1. AgMgSb (space group #216), r2SCAN structure: LAK + Boltzmann transport with a constant relaxation time (remark: the same calculation in r2SCAN missed its lab check on Hall coefficients for a constant mean free path; without dispersion, so weakly bound layers or chains may lie too far apart; the mean Hall coefficient's sign depends on the scattering that is assumed) low-field ordinary Hall constant at 295 K (positive if hole-like) -2.62 ×10⁻¹⁰ m³/C
2. bare RuAl (110) substrate, surface Ru atom (bonded to 6 Al and 4 Ru, and to Si and Cl of the adsorbate; 0.2 Å above the adsorbate-free surface's top heavy atom) beside reacted SiHCl3 (split into Cl2Si (on Ru), H (on Ru) and Cl (on Al and Ru)), coverage 1.00 per nm²: r²SCAN on r²SCAN+rVV10 geometries (remark: other products may be lower) atoms-in-molecules (AIM) charge on Ru in the ground state -1.53 e, Q$_{Bader}$ of Ru (final state, incl. core-hole charge) -1.41 e
3. TaSi2 (space group P6222), randomly placed Si vacancies, 12.2 per 100 lattice sites, or 18% of the Si sites: r²SCAN on PBEsol geometries approx. Ta share of PDOS(E$_{F}$) 85 %, approx. Si share of PDOS(E$_{F}$) 15 %
4. NH$_{3}$ on Si-terminated RhSi(011) in the MnP structure, indexed with b < a < c: r²SCAN+rVV10//rev-vdW-DF2 (remark: the same calculation in rev-vdW-DF2 missed its lab check) adsorption energy E$_{ads}$ (negative = bound) -1.31 eV
5. Cu (space group Fm-3m), Mg on Cu's site at the 1/2⟨110⟩ 60° dislocation, Burgers vector 1/2⟨110⟩, line along ⟨110⟩, glide plane (111), one defect per 7.6 Å of line: DFT-PBEsol (remark: the same calculation in r2SCAN missed its lab check) dislocation binding energy E$_{b}$ (E$_{b}$ > 0 means attraction) 0.32 eV
6. MoSi2 (space group I4/mmm), free-standing 1.26 nm diameter [100] nanowire, 30 atoms per repeat, as Mo10Si20: PBEsol on rescaled r²SCAN geometries (remark: this method missed its lab check on elements' work functions) work function 4.65 eV
7. gaseous Mo(PF3)2⁻, doublet, anion of: bis(trifluorophosphine)molybdenum: ωB97X-D3(BJ) Mo Hirshfeld charge -0.12 e, Hirshfeld charge on each trifluorophosphine ligand -0.44 e, spin population (Hirshfeld) of the molybdenum atom 1.01, Hirshfeld spin population on each trifluorophosphine ligand 0.00
8. cuprite Cu$_{2}$O, Zr on the Cu site (Zr$_{Cu}$), with the pure elements as reservoirs: r²SCAN with HSE06 band edges (remark: not checked against measurements) formation energy with the Fermi level at midgap -2.03 eV, thermodynamically stable charge state at E$_{F}$ = E$_{VBM}$ + E$_{g}$/2 1 e